Computed values

1. (100) BaCuCrAs2 surface [I-4m2], 6.1 Å thick film: PBEsol near-Fermi-level density of states (DOS, window half-width ≈ 0.2 eV) 0.423 states/eV per atom, largest single-site spin moment (m_max) 2.947 μB
2. (010) Mg2LaPd surface [Cmcm], 10.4 Å thick film: MVS near-Fermi-level density of states (DOS, window half-width ≈ 0.2 eV) 0.750 states/eV per atom